Computed values

Crystal; System; Theory; Remark; Energy of the passivation reaction with H₂ and O₂ molecules as atom reservoirs, Fermi level at the mid-gap of Si, exothermic < 0 [eV]; Passivation reaction energy (negative if exothermic) from H2O (Fermi level at mid-gap of Si) [eV]
regular Si-Si bond with added H and OH near the interface of SiO2 on Si(001) (model 3); 1.6 Å into the Si from interface 1; HSE06 hybrid DFT; "one site in one model; a lower structure may be missing; its depth differs with its charge; not checked against measurements"; -2.66; -0.05